Computed values

compound; space group; case; theory; remark; result
Sc3RhGa2; P4/mmm; -; HISS; -; N(E) within ~0.4 eV of E_F 0.330 states/eV per atom
Re2Mo3S10; Cm; neutral V_Mo (site 2 of 3), cell size N_atoms = 30; r2SCAN-L; doubtful: the average over energy may be far from the value at the Fermi level itself, and can even change the other way; N(E) within ~0.4 eV of E_F 0.190 states/eV per atom
ordered PdSe0.5S1.5; P2_1; Bi_Se, on 1 of 4 sublattice sites; HSE12s; -; N(E) within ~0.4 eV of E_F 0.140 states/eV per atom
CaPtGe; P213; Ta substituting for Ca, 1 in 8; r²SCAN; -; N(E) within ~0.4 eV of E_F 0.384 states/eV per atom
InPt4Hf; P2_1/m; -; vdW-DF-cx; -; N(E) within ~0.4 eV of E_F 0.362 states/eV per atom
Zr2AlC; R-3m; neutral Zr vacancy, 28-atom cell; HISS; -; N(E) within ~0.4 eV of E_F 0.357 states/eV per atom
Rh3S8; R-3; -; r²SCAN; -; N(E) within ~0.4 eV of E_F 0.340 states/eV per atom
Mo2Cr4V; C2/m; -; PBEsol; -; "N(E) within ~0.4 eV of E_F 0.646 states/eV per atom; ΔH_mix relative to VMo6 (R-3m) and VCr6 (R-3m) 52.04 meV atom⁻¹"